Formula; Space group; Functional; Result
Nb3NiAl3Si2; P-62m; r2SCAN meta-GGA; "EFG tensor eigenvalue Vzz for Nb 0.99 ×10²¹ V/m²; EFG asymmetry parameter η at the Nb site 0.30; abs(CQ) for Nb 7.69 MHz; highest nuclear quadrupole resonance frequency of niobium 1.27 MHz; EFG tensor eigenvalue Vzz for Ni 0.54 ×10²¹ V/m²; EFG asymmetry parameter η at the Ni site 0.00"
SnIn6Mg5; Immm; r2SCAN meta-GGA; "EFG tensor eigenvalue Vzz for Sn 6.86 ×10²¹ V/m²; EFG asymmetry parameter η at the Sn site 0.36"
SnSc4CSb; Cmcm; r2SCAN meta-GGA; "EFG tensor eigenvalue Vzz for Sn -4.67 ×10²¹ V/m²; EFG asymmetry parameter η at the Sn site 0.02; EFG tensor eigenvalue Vzz for C 0.49 ×10²¹ V/m²; EFG asymmetry parameter η at the C site 0.01; EFG tensor eigenvalue Vzz for Sb -5.85 ×10²¹ V/m²; EFG asymmetry parameter η at the Sb site 0.03"
NaPb2LaI8; P2/m; r2SCAN+rVV10; "EFG tensor eigenvalue Vzz for La -1.69 ×10²¹ V/m²; EFG asymmetry parameter η at the La site 0.97; abs(CQ) for La 8.42 MHz; highest nuclear quadrupole resonance frequency of lanthanum 1.62 MHz"
Pd3InAl2; P4/mmm; r2SCAN meta-GGA; "EFG tensor eigenvalue Vzz for In -4.54 ×10²¹ V/m²; EFG asymmetry parameter η at the In site 0.00; abs(CQ) for In 84.7 MHz; highest nuclear quadrupole resonance frequency of indium 14.1 MHz; EFG tensor eigenvalue Vzz for Al 0.60 ×10²¹ V/m²; EFG asymmetry parameter η at the Al site 0.00"
C8H12FeKN8; C2/c; r2SCAN+rVV10; "EFG tensor eigenvalue Vzz for K 1.84 ×10²¹ V/m²; EFG asymmetry parameter η at the K site 0.81; abs(CQ) for K 2.68 MHz; highest nuclear quadrupole resonance frequency of potassium 1.48 MHz; EFG tensor eigenvalue Vzz for Fe 11.9 ×10²¹ V/m²; EFG asymmetry parameter η at the Fe site 0.19"
Zr3SrO4F6; Fm-3m; r2SCAN meta-GGA; "EFG tensor eigenvalue Vzz for Sr 0.00 ×10²¹ V/m²; EFG tensor eigenvalue Vzz for Zr 4.99 ×10²¹ V/m²; EFG asymmetry parameter η at the Zr site 0.00; abs(CQ) for Zr 21.3 MHz; highest nuclear quadrupole resonance frequency of zirconium 6.38 MHz; EFG tensor eigenvalue Vzz for O -0.24 ×10²¹ V/m²"
PtBaF; R-3m; r2SCAN meta-GGA; "EFG tensor eigenvalue Vzz for Ba -10.4 ×10²¹ V/m²; EFG asymmetry parameter η at the Ba site 0.00; abs(CQ) for Ba 59.5 MHz; highest nuclear quadrupole resonance frequency of barium 29.8 MHz; EFG tensor eigenvalue Vzz for F -1.02 ×10²¹ V/m²; EFG asymmetry parameter η at the F site 0.00"
ZnAu2Pd6; C2/m; r2SCAN meta-GGA; "EFG tensor eigenvalue Vzz for Zn -0.70 ×10²¹ V/m²; EFG asymmetry parameter η at the Zn site 0.91; abs(CQ) for Zn 2.07 MHz; highest nuclear quadrupole resonance frequency of zinc 0.556 MHz"
Zn2Ag10Ba; Fmmm; r2SCAN meta-GGA; "EFG tensor eigenvalue Vzz for Ba 2.94 ×10²¹ V/m²; EFG asymmetry parameter η at the Ba site 0.92; abs(CQ) for Ba 16.7 MHz; highest nuclear quadrupole resonance frequency of barium 9.48 MHz; EFG tensor eigenvalue Vzz for Zn -2.31 ×10²¹ V/m²; EFG asymmetry parameter η at the Zn site 0.84"
Ga4In3Mg2; C2/c; r2SCAN meta-GGA; "EFG tensor eigenvalue Vzz for Mg 0.57 ×10²¹ V/m²; EFG asymmetry parameter η at the Mg site 0.54; abs(CQ) for Mg 2.73 MHz; highest nuclear quadrupole resonance frequency of magnesium 0.778 MHz"
BiZn2Sc5; I4/mcm; r2SCAN meta-GGA; "EFG tensor eigenvalue Vzz for Zn -4.45 ×10²¹ V/m²; EFG asymmetry parameter η at the Zn site 0.50; abs(CQ) for Zn 13.1 MHz; highest nuclear quadrupole resonance frequency of zinc 3.77 MHz; EFG tensor eigenvalue Vzz for Bi -12.9 ×10²¹ V/m²; EFG asymmetry parameter η at the Bi site 0.00"